CaNiZn (space group Imma) by r2SCAN meta-GGA => E$_{f}$ -0.20 eV per atom